First-principles data

The point defect Sn_Si in β-silicon nitride (charge -1, spin 1/2, about Cs symmetry, nucleus: N with 3 Si at 1.74 to 1.77 Å, 3.03 Å from the atom with the most spin) was studied in HSE06 (remark: this charge is never the stable one), where its p-orbital spin population in the atom's PAW sphere equals 0.012 electrons.